Calculated properties

CsLiCuAgBr4 [C2] | DFT-HSE06 | average distance from Cu to its 3 nearest neighbors: 2.465 angstrom | average distance from Ag to its 3 nearest neighbors: 2.626 angstrom